Simulation summary

Compound  Symmetry  Case  Functional  Theoretical direct band gap [eV]
CsGaS2-mC16  C2/c  -  DFT (PBEsol)  3.176
ordered AlP<sub>0.5</sub>Sb<sub>0.5</sub>  R3m, No. 160  in the Ga<sub>2</sub>PSb lattice  HSE06 hybrid DFT  1.254